{"compound": "Ba₂Cu(BO₃)₂ (31-1) surface", "space_group": "C2/m", "system": "O-terminated, with B beneath, from the bulk band edges", "method": "r2SCAN meta-GGA", "electron affinity χ [eV]": 3.37}
{"compound": "LiBeAs", "space_group": "P4/nmm", "system": "(100) surface, ending in LiBeAs over LiBeAs, from the bulk band edges", "method": "r2SCAN meta-GGA", "electron affinity χ [eV]": 3.02}
{"compound": "Ge4SeS3", "space_group": "Pm", "system": "(001) surface, ending in S over Ge, Ge, S and S, from the bulk band edges", "method": "r²SCAN+rVV10", "electron affinity χ [eV]": 4.30}
{"compound": "kutnahorite (CaMn(CO₃)₂)", "system": "(10-14) surface, O-terminated, with O and CaMnC₂O₂ beneath, from the bulk band edges", "method": "r²SCAN+U", "electron affinity χ [eV]": 1.44}
{"compound": "GaP (110) surface", "system": "GaP-terminated, with GaP beneath, from the bulk band edges", "measured": "electron affinity 3.45 eV (single crystal, (110) face, cleaved surface, approximate preliminary value, photoemission)", "method": "HSE06 hybrid DFT", "electron affinity χ [eV]": 3.48}
{"compound": "SrMgCoF₆ (10-11) surface", "space_group": "P-31c", "system": "F-terminated, with F and Mg beneath, from the bulk band edges", "method": "HSE06 hybrid DFT", "electron affinity χ [eV]": 1.75}
{"compound": "SrHfO₃ (001) surface", "space_group": "Cmcm", "system": "Sr₂O₂-terminated, with O beneath, from the bulk band edges", "method": "r2SCAN meta-GGA", "electron affinity χ [eV]": -0.25}
{"compound": "Ag₂SnSiTe₄ (001) surface", "space_group": "Fmm2", "system": "terminated by a half layer of Ag, with 2 Te beneath, from the bulk band edges", "method": "HSE06 hybrid DFT", "electron affinity χ [eV]": 4.25}
{"compound": "InGaAs2", "space_group": "I-42d", "system": "(101) surface, ending in half a plane of As over In, from the bulk band edges", "method": "HSE06 hybrid DFT", "electron affinity χ [eV]": 4.09}
{"compound": "Sr₆SnO₈ (100) surface", "space_group": "Fm-3m", "system": "O-terminated, with Sr₄O₂ beneath, from the bulk band edges", "method": "r2SCAN meta-GGA", "electron affinity χ [eV]": 1.20}
{"compound": "K₄Fe₂O₅ (011) surface", "space_group": "P2₁/c", "system": "O-terminated, with K beneath, from the bulk band edges", "method": "HSE06 hybrid DFT", "electron affinity χ [eV]": -0.15}
{"compound": "Cd4SeS3", "space_group": "R3m", "system": "(11-20) surface, ending in Cd4SeS3 over Cd4SeS3, from the bulk band edges", "method": "HSE06 hybrid DFT", "electron affinity χ [eV]": 4.61}